| Crystal | Space group | System | Theory | Remark | Result |
|---|---|---|---|---|---|
| cobalt disilicide (CoSi2) | Fm-3m, #225 | B(i) migration, at rest B takes a site of Co and pushes that atom out | r²SCAN+rVV10 on rescaled r²SCAN geometries | not checked against measurements; the lowest interstitial has a host atom off its site, which may take a high barrier to reach; in the undisturbed crystal it would dissolve less, bind to vacancies much more strongly and perhaps move faster; reaching this path from the most stable site may cost more | migration barrier for diffusion in three dimensions (without zero-point energy) 2.56 eV; migration barrier for diffusion in three dimensions (with zero-point energy from r2SCAN) 2.56 eV |
| molybdenum mononitride (MoN) | Pnma, #62 | B(i) migration, at rest B takes a site of N and pushes that atom out | DFT (r2SCAN) | not checked against measurements | migration barrier for diffusion in three dimensions (without zero-point energy) 2.15 eV; migration barrier for diffusion in three dimensions (with zero-point energy) 2.11 eV |
| iridium monosilicide (IrSi) | Pnma, #62 | He(i) migration, on the way He takes a site of Si and pushes that atom out | r²SCAN+rVV10 on rescaled r²SCAN geometries | not checked against measurements; one hop wasn't confirmed by a DFT saddle, so a barrier may be higher | migration barrier for diffusion in three dimensions (without zero-point energy) 1.65 eV; migration barrier for diffusion in three dimensions (with zero-point energy from r2SCAN) 1.58 eV |
| cobalt monosilicide (CoSi) | P2_13, #198 | B(i) migration | DFT (r2SCAN) | not checked against measurements | migration barrier for diffusion in three dimensions (without zero-point energy) 1.62 eV; migration barrier for diffusion in three dimensions (with zero-point energy) 1.59 eV |
| MoP | P-6m2 | F migration by the interstitial mechanism | PBEsol on rescaled r²SCAN geometries | not checked against measurements | migration barrier for diffusion in three dimensions (without zero-point energy) 2.22 eV; migration barrier for diffusion in three dimensions (with zero-point energy from r2SCAN) 2.20 eV |
| Ta | P42/mnm | S migration by the interstitial mechanism | PBEsol on rescaled r²SCAN geometries | not checked against measurements | migration barrier for diffusion in three dimensions (without zero-point energy) 1.12 eV; migration barrier for diffusion in three dimensions (with zero-point energy from r2SCAN) 1.10 eV |
| rhodium monosilicide (RhSi) | Pnma, #62 | Br(i) migration, at rest Br takes a site of Si and pushes that atom out | RPBE on rescaled r²SCAN geometries | not checked against measurements; the lowest interstitial has a host atom off its site, which may take a high barrier to reach; the small cell strains the interstitial, raising its energy; the small cell strains the saddle, raising its energy; a lower path may have been missed | migration barrier for diffusion in three dimensions (without zero-point energy) 2.14 eV; migration barrier for diffusion in three dimensions (with zero-point energy from r2SCAN) 2.14 eV |
| Ni | Fm-3m | Br migration by the interstitial mechanism, ferromagnetic | PBEsol on rescaled RPBE geometries | not checked against measurements; the small cell strains the interstitial, raising its energy; the small cell strains the saddle, raising its energy | migration barrier for diffusion in three dimensions (without zero-point energy) 0.61 eV; migration barrier for diffusion in three dimensions (with zero-point energy from RPBE) 0.60 eV |
| V2N | P-31m | B migration by the interstitial mechanism | DFT (r2SCAN) | not checked against measurements; the lowest interstitial has a host atom off its site, which may take a high barrier to reach; in the undisturbed crystal it would dissolve less, bind to vacancies more strongly and perhaps move faster | migration barrier for diffusion in three dimensions (without zero-point energy) 2.69 eV; migration barrier for diffusion in three dimensions (with zero-point energy) 2.68 eV |
| Ru-Al compound Ru2Al3 | I4/mmm, #139 | Br(i) migration | RPBE on rescaled r²SCAN geometries | not checked against measurements; the small cell strains the interstitial, raising its energy; the small cell strains the saddle, raising its energy; reaching this path from the most stable site may cost more | migration barrier for diffusion in three dimensions (without zero-point energy) 2.82 eV; migration barrier for diffusion in three dimensions (with zero-point energy from r2SCAN) 2.81 eV |
| TiAlN2 | I41/amd | Ar migration by the interstitial mechanism, at rest Ar takes a site of N and pushes that atom out | r²SCAN+rVV10 on rescaled r²SCAN geometries | not checked against measurements; the small cell strains the interstitial, raising its energy; the small cell strains the saddle, raising its energy | migration barrier for diffusion in three dimensions (without zero-point energy) 2.55 eV; migration barrier for diffusion in three dimensions (with zero-point energy from r2SCAN) 2.54 eV |
| purple gold (AuAl2) | Fm-3m, #225 | He(i) migration, on the way He takes a site of Al and pushes that atom out | r²SCAN+rVV10 on rescaled r²SCAN geometries | not checked against measurements | migration barrier for diffusion in three dimensions (without zero-point energy) 2.38 eV; migration barrier for diffusion in three dimensions (with zero-point energy from r2SCAN) 2.35 eV |
| tantalum mononitride (TaN) | P-62m, #189 | S(i) migration, at rest S takes a site of N and pushes that atom out | DFT (r2SCAN) | not checked against measurements; the small cell strains the interstitial, raising its energy; the small cell strains the saddle, raising its energy; a lower path may have been missed | migration barrier for diffusion in three dimensions (without zero-point energy) 5.37 eV; migration barrier for diffusion in three dimensions (with zero-point energy) 5.35 eV |
| aluminium (Al) | Fm-3m, #225 | S(i) migration | RPBE on rescaled r²SCAN geometries | not checked against measurements; the barrier differs much at the rougher settings that chose the path | migration barrier for diffusion in three dimensions (without zero-point energy) 0.45 eV; migration barrier for diffusion in three dimensions (with zero-point energy from r2SCAN) 0.42 eV |
| NbC | Fm-3m | Cl migration by the interstitial mechanism, at rest Cl takes a site of C and pushes that atom out | PBEsol on rescaled r²SCAN geometries | not checked against measurements; the small cell strains the interstitial, raising its energy; the small cell strains the saddle, raising its energy; a lower path may have been missed; reaching this path from the most stable site may cost more | migration barrier for diffusion in three dimensions (without zero-point energy) 4.06 eV; migration barrier for diffusion in three dimensions (with zero-point energy from r2SCAN) 4.06 eV |
| zirconium disilicide (ZrSi2) | Cmcm, #63 | F(i) migration | PBEsol on rescaled r²SCAN geometries | not checked against measurements | migration barrier for diffusion in three dimensions (without zero-point energy) 1.24 eV; migration barrier for diffusion in three dimensions (with zero-point energy from r2SCAN) 1.22 eV |